DFT results

Ba2GeTe [Cmcm, No. 63]
functional: r2SCAN+rVV10
modulus of rigidity (G): 18 GPa
Young's modulus E: 46 GPa

CaTa2NbON5 [P3_1, No. 144]
functional: HSE06
magnetic moment per atom: 0.00 μB per atom

InGe3Te [P6_3mc, No. 186]
functional: HSE06 with spin-orbit coupling where it matters, at 300 K
valence-band DOS effective mass md* from HSE06: 0.51 m₀
electron density-of-states effective mass (HSE06): 0.13 m₀

Na6AlAs3 [P6_3/m, No. 176]
functional: r²SCAN
E_f: -0.57 eV/atom